Simulation summary

According to PBEsol with spin–orbit coupling + Landauer transport, W at the coherent twin boundary of a Σ3 (111)[1-10] symmetric tilt bicrystal of fcc Ir (substitutional (Ir replaced), solute loading 3.12 atoms per nm²) (remark: the same calculation in r2SCAN missed its lab check on pure metals' clean boundaries; may not be converged) has a specific resistance added to the clean boundary's of 0.186 fΩ m², a specific resistance of 0.323 fΩ m², a mean electron reflection probability of 36.9 % and a Landauer conductance per area of 1.142 ×10¹⁵ S/m².

According to ωB97M-V/SMD//B3LYP-D4, the intermediate in the aqueous oxidation of Si(GeH3)2(OH)-GeH3 (a cluster model of SiGe) by H2SO5 at the Si-Ge bond (3 further explicit waters, etchant at 1 mol/L, its parts already together, multistep oxidation; at this point: adduct) has a Si-Ge Wiberg bond order (bond to the leaving group) of 0.96, an intrinsic atomic orbital charge on the central Si of 0.53 e and an intrinsic atomic orbital charge on the leaving Ge of 0.24 e.

According to optB88-vdW//rev-vdW-DF2, the reaction HCOOH* → HCO* + OH* on Mo(321) precovered with 2.4 (Cp) per nm² (1.67 nm² cell) (remark: the same calculation in rev-vdW-DF2 missed its lab check on clean surfaces' barriers; the layer rearranges into a lower form than its reference; the layer has a lower arrangement that the search missed) has a reverse activation barrier from the separately adsorbed products of 1.67 eV.

At the PBEsol + non-self-consistent spin-orbit coupling on rescaled r2SCAN geometries level, an isolated 0.65 nm thick (0001) slab of osmium [P63/mmc] (3-atomic-layer slab, ordered F adsorption on the top side at a coverage of 7.7 × 10¹⁴ atoms/cm², conduction along [11-20] at 300 K) (remark: not checked against measurements) shows a ballistic conductance per width of 7.85 G₀/nm, a ballistic conductance per cross-sectional area of 0.942 ×10¹⁵ S/m², a ratio to the bulk's ballistic conductance per area of 0.835, a ratio to the bulk's conductivity (at the same constant relaxation time) of 0.692 and a ratio to the clean film's ballistic conductance (along the same crystal direction) of 0.647.

According to DD-r2SCAN, a titanium vacancy (V_Ti) in anatase titanium(IV) oxide [I41/amd] (total spin moment of 1 μB in the -1 charge state and 0 μB in the -2 charge state, with a metastable structure in the -1 charge state) (remark: one charge is never the lowest (negative U); the carrier changes its orbital on the way; the host also self-traps holes; such barriers missed their lab check, and real ones can be far lower) has a Marcus capture barrier (hole capture at charge -2) of 0.00 eV.

According to rev-vdW-DF2//r2SCAN+rVV10, the reaction O-H* + SiMe4 → O-SiMe3* + CH4 (first ligand exchange) on hydroxylated α-Al2O3(0001) slab carrying 15.3 bridging OH groups per square nanometre (1.37 nm² surface cell) (remark: not checked against measurements) has an adsorption energy before reaction (negative if bound) of -0.40 eV, a reaction energy (from the separated reactants to the separated products) of 0.40 eV, a reaction energy (from the separated reactants to the separated products, at the best site found) of -1.08 eV, a reaction energy (from the separated reactants to the adsorbed products, before desorption) of 0.20 eV and a desorption energy of the gaseous product of 0.21 eV.

According to DFT (PBEsol), rutile-phase TiO2 containing 2 Sc and 1 W in place of Ti atoms per 16 formula units (most stable arrangement identified, unstressed, Cm (No. 8), ideal rutile frame with a ≤ b, mechanically clamped monodomain at 0 K) (remark: the same calculation in r2SCAN+rVV10 missed its lab check; the rutile cell can't hold a distortion that may lower it; functionals disagree on how polar it is; undoped rutile TiO2 comes out much too soft) has a permittivity between fields of ±1 MV/cm (along b) of 204, a polarization induced by 1 MV/cm (along b, in the stiffer sense) of 17.23 μC/cm², an energy density stored at 1 MV/cm (along b, in the stiffer sense) of 7.59 J/cm³, a polarization induced by 1 MV/cm (along b, in the softer sense) of 18.66 μC/cm² and an energy density stored at 1 MV/cm (along b, in the softer sense) of 8.65 J/cm³.

At the DFT (r2SCAN) level, a Ga atom (bonded to 5 O; 3.20 Å from the defect) at an O vacancy holding one H (charge -1; as H on metal; the missing O was bonded to 1 In and 2 Ga; nearest metals Ga at 1.6 Å, In at 1.7 Å, Ga at 2.1 Å, Ga at 3.2 Å and Ga at 3.8 Å) in amorphous ternary oxide containing indium and gallium in a mole ratio of 1 to 2 (remark: not checked against measurements; a learned potential made the glass; metals trap two of the electrons, and in HSE06 such forms are almost never as stable as charge +1; without the cell's charged background, about 0.2 eV higher per unit of positive charge; with the core hole its sign may differ) shows an initial-state Ga 1s binding-energy shift (relative to its element's mean in the defect-free film) of 0.08 eV and an initial-state Ga 1s binding-energy shift (relative to the same atom without the defect) of -0.05 eV.

At the r2SCAN molecular dynamics level, the recoil ejection of Ge from the surface of Si0.5Ge0.5(100)-2×1:H (one per dimer atom) after H→F exchange at 4.9 per nm² (kick along the outward normal to the Ge atom, which has 2 Ge-Si and 1 Ge-Ge bonds to the surface and lies 2.62 Å below the highest atom, 1.22 nm² cell at 0 K, one trajectory after a recoil of 7.486 eV) shows a gain in potential energy (at 136.3 fs) of 5.68 eV, a gain in potential energy (at 173.8 fs) of 5.91 eV and a gain in potential energy (at 217.3 fs) of 6.34 eV.

At the vdW-DF2 level, CF3C(OH)=CHC(O)CF3 adsorbed on the bare Pt(111) surface (not dissociated, surface concentration 0.94E14 cm-2) shows a shortest bond from adsorbate C to surface Pt of 2.19 Å.

According to RPBE, Ta/Cu(100), single adatom at a close-packed step (remark: the same calculation in r2SCAN+rVV10 missed its lab check on metal adatoms; the adatom is metastable, as it's lower once it enters or rearranges the surface; functionals disagree on its spin) has an adsorption energy at the step's foot, from the free atom (negative if bound) of -4.555 eV.

According to transition-state theory with Eckart tunneling on PBE0-D3(BJ)//ωB97X-D3(BJ), the gas-phase protolysis MoH2(EtCp)2 + CH3OH → MoH(CH3O)(EtCp)2 + H2 (remark: the same calculation in ωB97M-V missed its lab check on rates) has a log10 of the rate constant in cm³ molecule⁻¹ s⁻¹ (100 °C, high-pressure limit) of -45.0, a log10 of the rate constant in cm³ molecule⁻¹ s⁻¹ (200 °C, high-pressure limit) of -38.7, a log10 of the rate constant in cm³ molecule⁻¹ s⁻¹ (300 °C, high-pressure limit) of -34.4 and a log10 of the rate constant in cm³ molecule⁻¹ s⁻¹ (400 °C, high-pressure limit) of -31.4.